Simulation summary

Q: What does DFT-PBE give for MgSnBi₂ (space group R3m, #160)?
A: The a-axis length is 4.848 Å, the c is 22.67 Å, the ρ is 6.056 g/cm3, the ⟨d_NN⟩ is 2.904 Å and the shortest nearest-neighbor distance is 2.819 Å.

Task: estimate the DFT-PBE result for ordered SrZr₀.₅Ti₀.₅O₃ (space group Fm3̄m, #225).
Answer: enthalpy of formation -3.19 eV atom⁻¹

Task: estimate the DFT-PBE result for V₂CoNiSiGe (space group I2₁2₁2₁, #24).
Answer: calculated electronic band gap 0.00 eV

Q: What does DFT-PBE give for InB₂N₃ (space group Cm, #8)?
A: The average volume per atom is 11.0 Å³/atom.